DFT results

Q: What does r2SCAN give for ZnBe2N2 [P-3m1]?
A: The formation energy from the elements is -0.72 eV/atom.

Task: estimate the r2SCAN+rVV10 result for Cs4CuCl5 [Amm2].
Answer: V/N 31.8 Å3/atom

Q: What does G₀W₀@r2SCAN give for Al3BN4 [I-42m]?
A: The G0W0-corrected r2SCAN minimum direct band gap is 4.98 eV and the difference between the direct and fundamental band gaps (G0W0 from r2SCAN) is 0.00 eV.

Task: estimate the r2SCAN result for KBiP2O7 [Cmcm].
Answer: density ρ 4.22 g/cm^3, energy above the convex hull of competing phases 28 meV per atom and energy of cohesion 4.93 eV/atom

Q: What does r2SCAN+rVV10 give for NaTl2BiF6 [Fm-3m]?
A: The calculated electronic band gap is 4.05 eV.

Task: estimate the r2SCAN result for Pa2OsSe [R-3m].
Answer: formation energy from the elements -0.90 eV/atom

Task: estimate the r2SCAN result for TiMnGe [P-62m].
Answer: maximum local magnetic moment 3.37 μ_B, saturation magnetisation μ_0M_s 0.66 T and magnitude of the spin polarisation of the Fermi-level density of states 23 %

Task: estimate the PBE result for Ti2FeAl [P4/mmm].
Answer: V/N 14.8 Å3/atom

Q: What does r2SCAN give for MnFe(BO3)(CO3) [P2/c]?
A: The maximum local magnetic moment is 4.07 μ_B, the saturation magnetisation μ_0M_s is 0.00 T and the energy change from FM to the most stable non-FM ordering is -131 meV per magnetic atom.

Task: estimate the r2SCAN result for LaCo2PtAl5 [I4mm].
Answer: magnetization M 0.00 μ_B/atom

Q: What does r2SCAN+rVV10 give for Ta [Im-3m]?
A: The magnetization M is 0.00 μ_B/atom.

Q: What does r2SCAN give for Sr2TcO4 [I4/mmm]?
A: The density ρ is 5.73 g/cm^3, the energy above the convex hull of competing phases is -19 meV per atom and the energy of cohesion is 5.65 eV/atom.

Q: What does r2SCAN+rVV10 give for CsRb4AuAs2 [R-3m]?
A: The formation energy from the elements is -0.54 eV/atom.

Q: What does r2SCAN give for Hf5Ga3 [P63/mcm] (NM calculation)?
A: The bulk modulus B is 128 GPa.

Task: estimate the r2SCAN+rVV10 result for Tl2SrSnS4 [P21212].
Answer: V/N 27.3 Å3/atom

Q: What does r2SCAN give for Ca4Co3H12 [Im-3m]?
A: The magnetization M is 0.05 μ_B/atom.